Simulation summary

KHg2F6 (space group R32) by DFT (r2SCAN) => net magnetic moment μ 0.0 Bohr magnetons per atom
Ba2Zr7O16 (space group R-3) by DFT (r2SCAN) => net magnetic moment μ 0.0 Bohr magnetons per atom
SnC2NH8I3 (space group Pm) by optB86b-vdW => net magnetic moment μ 0.0 Bohr magnetons per atom
HfRuP (space group P6̄2m) by DFT (PBEsol) => net magnetic moment μ 0.0 Bohr magnetons per atom
LuBeCrO₄ (space group Pnma) by DFT (r2SCAN) => net magnetic moment μ 0.0 Bohr magnetons per atom
LaCuTeSe (space group P21/c) by r²SCAN+rVV10 => net magnetic moment μ 0.0 Bohr magnetons per atom
BeGe₂Si₃As₂ (space group P4̄m2) by HSEsol => net magnetic moment μ 0.0 Bohr magnetons per atom
LuTiTaO6 (space group Pna21) by hybrid DFT (HSE06) => net magnetic moment μ 0.0 Bohr magnetons per atom
magnesium cyanamide (space group R3̄m) by r²SCANh => net magnetic moment μ 0.0 Bohr magnetons per atom
Sc2HfTiN4 (space group R-3m) by DFT (PBEsol) => net magnetic moment μ 0.0 Bohr magnetons per atom
Ca₂Sn₃O₈ (space group R3̄m) by DFT (r2SCAN) => net magnetic moment μ 0.0 Bohr magnetons per atom
Tl₂SrTe₂ (space group P3̄m1) by rev-vdW-DF2 => net magnetic moment μ 0.0 Bohr magnetons per atom